Computed values

compound & symmetry & system & method & remark & γ$_{surf}$ [J/m^2] \\
\hline
monoclinic Hf$_2$Ti$_2$N$_3$ & C2/m & (001) surface, 15.2 Å film & r²SCAN+rVV10+SOC & - & 2.45 \\
tetragonal LiAgMoO$_4$ & I-4 & (100) surface, 7.6 Å film & PET-MAD-S 1.6 (machine-learned potential) & - & 0.33 \\
tetragonal VNbO$_4$ & P-42$_1$m & (100) surface, 7.0 Å film & vdW-DF & doubtful: it includes the strain energy of another functional's geometry & 1.14 \\
LaNi2In & R-3m & (11-20) surface, 8.8 Å film & MACE-MPA-0 (machine-learned potential) & - & 1.01 \\